* Al-doped polar orthorhombic Hf0.5Zr0.5O2 (Pca2₁) with Al on 6.25% of cation sites and charge-compensating vacancies on 1.56% of O sites, zero stress, single Hf15Zr15Al2O63 SQS cell, homogeneous polarization switching with polar and spacer layers interchanged: r2SCAN+rVV10 (remark: not checked against measurements) barrier height for polarization switching 43.1 meV per formula unit, relative energy of the reversed state (initial state = 0, dopants not redistributed) 24.4 meV per formula unit, spontaneous polarization P_s (half the switched charge along c) 43.2 μC cm⁻²
* zincblende SiGe, V_{Si}-C_{Si} pair, ordered alloy, total magnetic moment 1 μB for q = -1 and 0 μB for q = -2: DD-r2SCAN (remark: the spin is unsure; the same atoms are lower as another defect; a lower electronic state was found; such barriers missed their lab check, and real ones can be far lower) electron capture barrier from Marcus theory (initial charge state -1) 0.03 eV, Marcus barrier for valence-band hole capture by the -2 charge state 0.43 eV